At the r2SCAN + spin-orbit coupling level, Nb2K4Si8O23 [P-1] shows a valence-band spin splitting Δv of 0.00 meV, a VB spin-splitting coefficient α of 0.00 eV Å, a conduction-band spin splitting Δc of 0.00 meV and a spin-splitting coefficient α for conduction electrons of 0.00 eV Å.

According to r2SCAN + spin-orbit coupling, PaBa2KSe5 [Immm] has a valence-band spin splitting Δv of 0.00 meV, a VB spin-splitting coefficient α of 0.00 eV Å, a conduction-band spin splitting Δc of 0.00 meV and a spin-splitting coefficient α for conduction electrons of 0.00 eV Å.